First-principles data

According to M06-SX, Rb4RhO4 (C2/m) has a calculated energy band gap of 2.9 eV. According to HSE06, a (11-20) slab of SrZnOTe (P63mc) (6.2 Å film) has a calculated energy band gap of 3.2 eV.